DFT results

At the GGA-PBEsol level, MgHgS2 (Pmc21) shows an enthalpy of formation of -0.8 eV atom⁻¹.
According to HSE, Li2ZnSiSe2S2 (C2) has a volume per atom of 21 Å3/atom.
At the r²SCAN level, AtH$_4$N (Imm2) (remark: doubtful: two programs disagree under PBEsol) shows a c-axis lattice parameter of 5.169 angstrom.
According to GGA-PBEsol, GeMgO$_3$ ilmenite (-1% strain applied along the [0001] axis) has a strain energy E$_s$ of 0.802 meV atom⁻¹ and a tension-positive uniaxial stress of -2.618 GPa.
At the TPSS level, Mo$_5$Y (P4/mmm) (in the unit cell of ScMo$_5$) shows a theoretical band gap E$_g$ of 0.0 eV.
According to PET-OMat-S (machine-learned potential), Al$_3$CoLa$_3$Si$_2$ (P$\bar{6}$2m) (remark: without LO-TO splitting) has a top zone-centre optical mode of 294 cm-1.
According to GGA-PBEsol, Sc$_4$Tb (Fmmm) has a density of states within about 0.4 eV of the Fermi energy of 2.621 states/eV per atom and a highest spin magnetic moment among all atomic sites of 6.062 μB.
According to r²SCAN, NbTaVW (F$\bar{4}$3m) has an EPC constant λ of 0.781 and a 300 K electron mean free path of 3.903 nm.
At the HSE level, CoIrPtTi (Pmmm) shows a theoretical band gap E$_g$ of 0.0 eV.
At the GGA-PBEsol level, Al5Ge3 (P1) shows a mass per unit volume of 3.723 g/cc, an avg. NN distance r$_{NN}$ of 2.528 angstrom, a cell length a of 4.715 angstrom, a lattice parameter b of 6.218 angstrom, a c-axis lattice parameter of 6.226 angstrom and a mean distance d$_{avg}$ of the 4 nearest atoms from the Al site of 2.613 angstrom.
According to GGA-PBEsol, full-Heusler Co$_2$SiTi has a density of states within about 0.2 eV of the Fermi energy of 0.456 states/eV per atom, a mean Fermi velocity ⟨v$_F$⟩ of 2.469 10⁵ m/s, a DOS spin polarization near E$_F$ of 18.08 % and a highest spin magnetic moment among all atomic sites of 0.987 μB.
At the MACE-MPA-0 (machine-learned potential) level, GaZr$_5$ (P4/mmm) (remark: without LO-TO splitting) shows a top zone-centre optical mode of 162 cm-1.
At the PET-OMat-S (machine-learned potential) level, RuY$_2$Zn$_2$ (I4/mmm) shows a Voigt–Reuss–Hill shear modulus of 29.30 GPa, an E$_{Hill}$ of 77.28 GPa, an elastic constant C$_{11}$ of 127.8 GPa, an elastic constant C$_{12}$ of 41.75 GPa, an elastic constant C$_{13}$ of 58.10 GPa and an elastic constant C$_{33}$ of 79.00 GPa.
At the r²SCAN level, SrLiSb (P-6m2) shows an enthalpy of formation of -1.0 eV atom⁻¹.
According to GGA-PBEsol, CNTi$_2$ (P3m1) has an enthalpy of formation of -1.5 eV atom⁻¹.
According to HSE, AgAuCs$_2$Te$_2$ (P$\bar{6}$m2) has a theoretical band gap E$_g$ of 0.3 eV.